Computed values

The reaction C2H5S2* → C2H4S + S* + H* at a full inhibitor layer of 1,2-ethanedithiol (bound by ethanedithiol → C2H5S2* + ½ H2; 3.4 per nm²) on bare TiN(100) (1.78 nm² cell) was studied in transition-state theory on rev-vdW-DF2//r2SCAN+rVV10 (remark: r2SCAN+rVV10 missed its lab check on layers' densities and losses; with estimated vibrations), where its base-10 logarithm of the forward rate constant in s⁻¹ at 250 °C equals -6.6.